With r²SCAN, we obtain for a sodium–vacancy defect pair (Na_Mg–V_Mg) in cubic MgO (space group Fm3̄m, no. 225) (ground-state configuration in each charge state) (remark: the supercell may bias an open shell's anisotropy; not checked against measurements) a lowest eigenvalue of the elastic dipole tensor in charge state -1, with the Fermi level at the VBM (positive for lattice expansion) of 5.6 eV, an intermediate principal value of the elastic dipole tensor (positive = expansive) for charge state -1, Fermi level at the VBM of 6.8 eV and a largest principal elastic dipole component, q = -1, Fermi level referenced to and set at the VBM (positive sign for lattice dilation) of 8.2 eV.
With DD-r2SCAN, we obtain for mercury substituting for aluminum in wurtzite AlN (space group P6₃mc, no. 186) (ground-state configuration in each charge state) (remark: not checked against measurements) a lowest eigenvalue of the elastic dipole tensor in charge state +1, with the Fermi level at the VBM (positive for lattice expansion) of 9.0 eV, an intermediate principal value of the elastic dipole tensor (positive = expansive) for charge state +1, Fermi level at the VBM of 16.9 eV and a largest principal elastic dipole component, q = +1, Fermi level referenced to and set at the VBM (positive sign for lattice dilation) of 20.0 eV.
With r²SCAN, we obtain for a beryllium–vacancy defect pair (Be_In–V_In) in bixbyite In₂O₃ (space group Ia3̄, no. 206) (in the energetically most favorable arrangement on its migration route) (remark: the pair may not be bound; a rival form or path lies close; not checked against measurements) a lowest eigenvalue of the elastic dipole tensor in charge state -4, with the Fermi level at the VBM (positive for lattice expansion) of 1.0 eV, an intermediate principal value of the elastic dipole tensor (positive = expansive) for charge state -4, Fermi level at the VBM of 5.3 eV and a largest principal elastic dipole component, q = -4, Fermi level referenced to and set at the VBM (positive sign for lattice dilation) of 8.9 eV.
With HSE06, we obtain for interstitial In in monoclinic ZrO2 (space group P21/c) (in the lowest form on its migration path) (remark: a rival form or path lies close; not checked against measurements) a lowest eigenvalue of the elastic dipole tensor in charge state +3, with the Fermi level at the VBM (positive for lattice expansion) of 7.0 eV, an intermediate principal value of the elastic dipole tensor (positive = expansive) for charge state +3, Fermi level at the VBM of 23.5 eV and a largest principal elastic dipole component, q = +3, Fermi level referenced to and set at the VBM (positive sign for lattice dilation) of 28.7 eV.
Calculations on a chlorine–vacancy defect pair (Cl_O–V_O) in rutile SnO₂ (space group P4₂/mnm, no. 136) (in the energetically most favorable arrangement on its migration route) with r²SCAN (remark: a rival form or path lies close; not checked against measurements) yield a lowest eigenvalue of the elastic dipole tensor in charge state +3, with the Fermi level at the VBM (positive for lattice expansion) of 9.0 eV, an intermediate principal value of the elastic dipole tensor (positive = expansive) for charge state +3, Fermi level at the VBM of 16.6 eV and a largest principal elastic dipole component, q = +3, Fermi level referenced to and set at the VBM (positive sign for lattice dilation) of 22.0 eV.
Calculations on aluminum at an interstitial site in anatase TiO₂ (in the energetically most favorable arrangement on its migration route) with HSE06 (remark: not checked against measurements) yield a lowest eigenvalue of the elastic dipole tensor in charge state +3, with the Fermi level at the VBM (positive for lattice expansion) of 11.2 eV, an intermediate principal value of the elastic dipole tensor (positive = expansive) for charge state +3, Fermi level at the VBM of 15.5 eV and a largest principal elastic dipole component, q = +3, Fermi level referenced to and set at the VBM (positive sign for lattice dilation) of 16.5 eV.
Calculations on fluorine at an interstitial site in cubic BN (space group F4̄3m, no. 216) (in the energetically most favorable arrangement on its migration route) with r²SCAN (remark: depends on the cell's size; not checked against measurements) yield a lowest eigenvalue of the elastic dipole tensor in charge state +1, with the Fermi level at the VBM (positive for lattice expansion) of 9.4 eV, an intermediate principal value of the elastic dipole tensor (positive = expansive) for charge state +1, Fermi level at the VBM of 12.4 eV and a largest principal elastic dipole component, q = +1, Fermi level referenced to and set at the VBM (positive sign for lattice dilation) of 55.9 eV.
With HSE06, we obtain for F on C's site in 3C-SiC (space group F-43m) (in its lowest form at each charge) (remark: not checked against measurements) a lowest eigenvalue of the elastic dipole tensor in charge state +3, with the Fermi level at the VBM (positive for lattice expansion) of 4.6 eV, an intermediate principal value of the elastic dipole tensor (positive = expansive) for charge state +3, Fermi level at the VBM of 7.6 eV and a largest principal elastic dipole component, q = +3, Fermi level referenced to and set at the VBM (positive sign for lattice dilation) of 7.6 eV.
Calculations on an oxygen vacancy in corundum (Al₂O₃) (ground-state configuration in each charge state) with DD-r2SCAN (remark: not checked against measurements) yield a lowest eigenvalue of the elastic dipole tensor in charge state +2, with the Fermi level at the VBM (positive for lattice expansion) of -0.5 eV, an intermediate principal value of the elastic dipole tensor (positive = expansive) for charge state +2, Fermi level at the VBM of 1.2 eV and a largest principal elastic dipole component, q = +2, Fermi level referenced to and set at the VBM (positive sign for lattice dilation) of 17.3 eV.
Calculations on an arsenic–indium divacancy (V_As–V_In) in CuAu-type In₀.₅Ga₀.₅As (chemically ordered alloy, most stable configuration at every charge state) with DD-r2SCAN (remark: not checked against measurements) yield a lowest eigenvalue of the elastic dipole tensor in charge state 0 (positive for lattice expansion) of -7.2 eV, a median of the three elastic dipole tensor eigenvalues for the defect with charge 0 (positive when the crystal tends to expand) of -1.7 eV and a P_1 in the 0 charge state (elastic dipole principal values ordered P_1 ≥ P_2 ≥ P_3, positive for dilatation of the crystal) of 1.1 eV.
Calculations on an arsenic–oxygen defect pair (As_Ga–O_As) in cubic GaAs (ground-state configuration in each charge state) with DD-r2SCAN yield a lowest eigenvalue of the elastic dipole tensor in charge state -1, with the Fermi level at the VBM (positive for lattice expansion) of -14.8 eV, an intermediate principal value of the elastic dipole tensor (positive = expansive) for charge state -1, Fermi level at the VBM of -6.5 eV and a largest principal elastic dipole component, q = -1, Fermi level referenced to and set at the VBM (positive sign for lattice dilation) of 2.1 eV.
With PBEsol, we obtain for manganese substituting for molybdenum in alpha-MoSi₂ (remark: not checked against measurements) a minimum principal component of the elastic dipole tensor (positive = expansive) of -9.4 eV, a middle principal value of the elastic dipole tensor P_ij (positive = expands the crystal) of -5.9 eV and a maximum eigenvalue of the elastic dipole tensor P_ij (positive = expansive) of -5.9 eV.